Simulation summary

Q: What does r²SCAN give for Cu2MnGeSe4 (Pmn21)?
A: The electrons per atom (filled shells, Cu 3d) is 9.8, the band centre from the valence band top (filled shells, Cu 3d) is -1.89 eV, the electrons per atom (filled shells, Mn 3d) is 5.3, the band centre from the valence band top (filled shells, Mn 3d) is -3.41 eV, the electrons per atom (filled shells, Ge 4s) is 1.4 and the band centre from the valence band top (filled shells, Ge 4s) is -10.12 eV.

Task: estimate the r²SCAN result for monoclinic Hf2RhIrBi2 (Pm).
Answer: electrons per atom (filled shells, Bi 6s) 1.6, band centre from the valence band top (filled shells, Bi 6s) -11.74 eV, electrons per atom (filled shells, Bi 6p) 3.5 and band centre from the valence band top (filled shells, Bi 6p) -3.60 eV

Q: What does r²SCAN give for tetragonal La4Pd (I4/m)?
A: The electrons per atom (filled shells, La 5d) is 2.2, the band centre from the Fermi level (filled shells, La 5d) is -1.18 eV, the electrons per atom (filled shells, La 4f) is 0.1, the band centre from the Fermi level (filled shells, La 4f) is -1.10 eV, the electrons per atom (filled shells, Pd 4d) is 9.2 and the band centre from the Fermi level (filled shells, Pd 4d) is -3.29 eV.

Task: estimate the r²SCAN result for cubic MnCoRuGa (F-43m).
Answer: electrons per atom (filled shells, Ga 4s) 1.2, band centre from the Fermi level (filled shells, Ga 4s) -7.35 eV, electrons per atom (filled shells, Ga 4p) 2.5 and band centre from the Fermi level (filled shells, Ga 4p) -3.66 eV

Q: What does r2SCAN+rVV10 give for tetragonal Rb2K2OCl2 (I4/mmm)?
A: The electrons per atom (filled shells, Cl 3p) is 5.8 and the band centre from the valence band top (filled shells, Cl 3p) is -4.36 eV.

Q: What does r²SCAN give for BaNi2Rh (R-3m)?
A: The electrons per atom (filled shells, Ba 5p) is 6.0, the band centre from the Fermi level (filled shells, Ba 5p) is -13.51 eV, the electrons per atom (filled shells, Ni 3d) is 8.9, the band centre from the Fermi level (filled shells, Ni 3d) is -1.73 eV, the electrons per atom (filled shells, Rh 4d) is 8.5 and the band centre from the Fermi level (filled shells, Rh 4d) is -2.49 eV.

Task: estimate the r2SCAN+rVV10 result for orthorhombic Cs2Au2ZrTe4 (C222).
Answer: electrons per atom (filled shells, Te 5s) 1.8, band centre from the valence band top (filled shells, Te 5s) -10.96 eV, electrons per atom (filled shells, Te 5p) 4.7 and band centre from the valence band top (filled shells, Te 5p) -2.27 eV

Q: What does r²SCAN give for hexagonal YTa2B6 (P6/mmm)?
A: The electrons per atom (filled shells, Y 4d) is 2.4, the band centre from the Fermi level (filled shells, Y 4d) is -4.73 eV, the electrons per atom (filled shells, Ta 5d) is 3.8, the band centre from the Fermi level (filled shells, Ta 5d) is -4.31 eV, the electrons per atom (filled shells, B 2p) is 2.5 and the band centre from the Fermi level (filled shells, B 2p) is -5.64 eV.

Task: estimate the r²SCAN result for monoclinic Y5As2O10Cl (C2/m).
Answer: electrons per atom (filled shells, O 2p) 4.9, band centre from the valence band top (filled shells, O 2p) -2.79 eV, electrons per atom (filled shells, Cl 3p) 5.5 and band centre from the valence band top (filled shells, Cl 3p) -2.24 eV

Q: What does r²SCAN give for orthorhombic Ti2Zn3Ga3 (Pmmm)?
A: The electrons per atom (filled shells, Ga 4p) is 2.7 and the band centre from the Fermi level (filled shells, Ga 4p) is -3.81 eV.

Q: What does r²SCAN give for cubic Zr4Ru7Ge6 (Im-3m)?
A: The electrons per atom (filled shells, Ge 4p) is 2.9 and the band centre from the Fermi level (filled shells, Ge 4p) is -3.56 eV.

Task: estimate the r²SCAN result for PdPtZn4 (C2/m).
Answer: electrons per atom (filled shells, Pd 4d) 9.5, band centre from the Fermi level (filled shells, Pd 4d) -3.53 eV, electrons per atom (filled shells, Pt 5d) 9.3, band centre from the Fermi level (filled shells, Pt 5d) -3.65 eV, electrons per atom (filled shells, Zn 3d) 10 and band centre from the Fermi level (filled shells, Zn 3d) -7.76 eV

Q: What does r²SCAN give for tetragonal Ca2InBiN (P4/mmm)?
A: The electrons per atom (filled shells, In 5s) is 1.4, the band centre from the Fermi level (filled shells, In 5s) is -5.23 eV, the electrons per atom (filled shells, In 5p) is 1.5, the band centre from the Fermi level (filled shells, In 5p) is -3.49 eV, the electrons per atom (filled shells, Bi 6s) is 1.8 and the band centre from the Fermi level (filled shells, Bi 6s) is -11.14 eV.

Task: estimate the r2SCAN+U result for monoclinic FrMnHP3O10 (C2).
Answer: electrons per atom (filled shells, Mn 3d) 4.8, band centre from the valence band top (filled shells, Mn 3d) -3.53 eV, electrons per atom (filled shells, H 1s) 0.4, band centre from the valence band top (filled shells, H 1s) -8.01 eV, electrons per atom (filled shells, P 3p) 1.1 and band centre from the valence band top (filled shells, P 3p) -6.08 eV

Task: estimate the r²SCAN result for rhombohedral Ca3Lu4O9 (R3).
Answer: electrons per atom (filled shells, Lu 5d) 1.3, band centre from the valence band top (filled shells, Lu 5d) -2.46 eV, electrons per atom (filled shells, Lu 4f) 14, band centre from the valence band top (filled shells, Lu 4f) -1.57 eV, electrons per atom (filled shells, O 2p) 5.1 and band centre from the valence band top (filled shells, O 2p) -1.87 eV

Q: What does r²SCAN give for AgPbInF6 (P42nm)?
A: The electrons per atom (filled shells, In 5s) is 0.4, the band centre from the valence band top (filled shells, In 5s) is -6.25 eV, the electrons per atom (filled shells, In 5p) is 0.5, the band centre from the valence band top (filled shells, In 5p) is -4.70 eV, the electrons per atom (filled shells, F 2p) is 5.6 and the band centre from the valence band top (filled shells, F 2p) is -3.80 eV.